Simulation summary

- ordered BCl1.5I1.5 in #174, at 1 GPa: HSE06+D3 calculated band gap 3.51 eV
- Ni3Ti5 in #123, -1.2% biaxial strain in the (001) plane: MS0 calculated band gap 0.00 eV
- ClHOSr in #156: DD-r2SCANH calculated band gap 8.21 eV
- HfIn5Pt in #123: r²SCAN calculated band gap 0.00 eV
- CuPdSn4 in #123, -0.75% uniaxial strain along [001]: HSE calculated band gap 0.00 eV
- Bi2O6W in #12, -3% uniaxial strain along [010]: HSE calculated band gap 3.09 eV
- Al4Au2Pd in #166: GGA-PBEsol calculated band gap 0.00 eV
- C4H12Sb10S8 in P-1, at 2 GPa: HSE06+D3 calculated band gap 1.25 eV
- 2H delafossite CrCuO2: HSE calculated band gap 3.08 eV; vs experimental value: CrCuO2 (R-3m): band gap 3.2 eV
- Au2Cs3I in #12, Immm order: optB88-vdW calculated band gap 2.79 eV
- ordered CuBS1.5Se0.5 in #5, C2 order with 42% unlike pairs: HSE calculated band gap 2.66 eV
- Br5CaTi in #15: r2SCAN+D3(BJ) calculated band gap 0.82 eV
- Ge2Te5 in #12: B3LYP calculated band gap 1.10 eV
- AgIn2Sc in #225: HSE calculated band gap 0.00 eV
- AuC2Na in #123, +2% biaxial strain in the (001) plane: GGA-PBEsol calculated band gap 1.16 eV
- ordered Mg0.5Zn0.5Te in #31: DD-RSH-CAM calculated band gap 2.89 eV
- Sn2Pb9Si5 in R3m: GGA-PBEsol calculated band gap 0.00 eV
- NbS2 in #166, +1.5% uniaxial strain along [1-100]: HSE06+D3(BJ) calculated band gap 0.00 eV; vs experimental value: unstrained NbS2 (2H, P63/mmc): band gap 0 eV (a metal, no gap)
- Ca3Ga4Si2 in #12, -1% uniaxial strain along [100]: r²SCAN calculated band gap 0.00 eV
- Fe3Ni in #71: GGA-PBEsol calculated band gap 0.00 eV
- B4Cr2InNb in #47, on the lattice of VCr2InB4: HSE calculated band gap 0.00 eV
- spinel Ga2O4Zn: PBEsol+D3(BJ) calculated band gap 2.56 eV
- GaIn2N3Ni9 in #164: r²SCAN calculated band gap 0.00 eV
- AlCTi2 MAX phase in #194, -3% uniaxial strain along [1-100], other dimensions held: MS-PBEl calculated band gap 0.00 eV; vs experimental value: unstrained AlCTi2 (MAX phase, P63/mmc): band gap 0 eV (a metal, no gap)